First-principles data

[r2SCAN+rVV10] clean Ir(111), surface Ir atom (bonded to 9 Ir, and to N of the adsorbate; level with the adsorbate-free surface's top heavy atom) beside intact adsorbed pyrrole, coverage 0.98 per nm²: lower end of the Ir–Ir bond-length range = 2.68 angstrom, longest Ir–Ir bond length = 2.77 angstrom, Ir–N bond length to the adsorbate = 2.14 angstrom